Crystal, Space group, Case, Method, Remark, Highest optical phonon frequency at Γ [cm⁻¹]
CSi3, R-3m, -, PET-OMAD-S (machine-learned potential), without LO-TO splitting, 639
P-gold(I) bromide, -, +0.8% (001) biaxial strain, PBE+D3(BJ), without LO-TO splitting, 241
K5AgTe3, P-62m, -, r2SCAN, without LO-TO splitting, 142
MgZnO2, Pmc21, +2% uniaxial strain along [100], r2SCAN, without LO-TO splitting, 554
InAlAsSb, #156, -, LDA, without LO-TO splitting, 300
AlIn2N3, #164, -, LAK, without LO-TO splitting, 632
Ga2PSb, #160, -, PET-OMAD-S (machine-learned potential), without LO-TO splitting, 338
CdHgS2, #115, -1.5% (001) biaxial strain, MACE-MPA-0 (machine-learned potential), without LO-TO splitting, 262
zhangpeishanite (BaFCl), -, +2.4% (001) biaxial strain, PBE, without LO-TO splitting, 261
OsPAs, #31, P = 6 GPa, PBE, without LO-TO splitting, 485
1T-germanium diselenide, #164, in the SnSe2 lattice, rev-vdW-DF2, without LO-TO splitting, 243
lithium aluminum disulfide, #156, +3% (0001) biaxial strain, PBEsol, without LO-TO splitting, 544
Ti2TaVSi4, Pmmm, -, PBEsol, without LO-TO splitting, 414
Ti4HCl, #10, -, PET-OMat-S (machine-learned potential), without LO-TO splitting, 858
LaNi2, #191, -, CHGNet 0.3.0 (machine-learned potential), without LO-TO splitting, 194
L10 TiGa, -, -, MACE-MPA-0 (machine-learned potential), without LO-TO splitting, 243